wurtzite AlN with Ca on 2.08% of the cation sites and O on 2.08% of the anion sites, stress-free, one quasi-random Al47CaN47O cell
functional: r²SCAN+rVV10
longitudinal sound speed along c at open circuit: 10.99 km/s

a-InGaZnO₄ obtained at a quenching rate of 3 K ps⁻¹, O atom (bonded to 1 In, 2 Ga and 1 Zn at 1.87 to 2.28 Å), quenched structure 8, no defects
functional: r²SCAN with semicore states
remark: such values missed their lab check; a learned potential made the glass
quadrupole coupling C_Q of ¹⁷O: 4.57 MHz

[VOF₅]²⁻ dissolved in water, octahedral, spin multiplicity 1
functional: ωB97M-V/SMD//B3LYP-D4 with 12 explicit outer waters
total intrinsic atomic orbital charge on the outer waters: -0.40 e

dissociative ionization of gaseous Ti(OH)₄ to Ti(OH)₃⁺ + OH + 2e⁻ by electron impact
functional: PBE0-D3(BJ)//ωB97X-D3(BJ)
remark: not checked against measurements
thermochemical threshold energy at 0 K: 11.73 eV

amorphous In-Ga-Zn oxide (In:Ga:Zn = 1:1:4), O atom (bonded to 4 Zn; 3.12 Å from the defect) at an O vacancy holding one H (charge -1; as H on metal; the missing O was bonded to 1 Ga and 3 Zn; nearest metals Ga at 1.7 Å, Zn at 2.0 Å, Zn at 2.5 Å, Zn at 2.6 Å and Zn at 3.3 Å)
functional: r²SCAN
remark: not checked against measurements; a learned potential made the glass; it may ionize in a larger cell; metals trap two of the electrons, and in HSE06 such forms are almost never as stable as charge +1; includes a lasting rearrangement of the glass; without the cell's charged background, about 0.2 eV higher per unit of positive charge; with the core hole its sign may differ
initial-state O 1s binding-energy shift (relative to its element's mean in the defect-free film): 0.06 eV
initial-state O 1s binding-energy shift (relative to the same atom without the defect): 0.22 eV

wurtzite-type AlN with gallium substituted on 12.5% and yttrium on 12.5% of the cation sites, zero external stress, random alloy modelled by one Al₃₆Ga₆Y₆N₄₈ SQS
functional: GGA-PBEsol
remark: the same calculation in r2SCAN+rVV10 missed its lab check
optical permittivity perpendicular to c: 5.18
optical permittivity along c: 5.34

gaseous Mg(NH2)2, name: diamidomagnesium
functional: ωB97X-D3(BJ)
Hirshfeld charge on the Mg atom: 0.70 e
Hirshfeld charge on each amido ligand: -0.35 e

second transition state (TS2) in the mechanism by which HCl cleaves the Ga–N bond of GaCl₂(H₂O)-NH₂ (a cluster representing GaN) in water, 3 further explicit waters, etchant at 1 mol/L, its parts already together, a path on which the metal first binds the new group; at this point: Ga-N breaks and H transfer
functional: B3LYP-D4/C-PCM
Ga-N distance (bond to the leaving group): 2.838 Å
magnitude of the imaginary frequency: 155 cm-1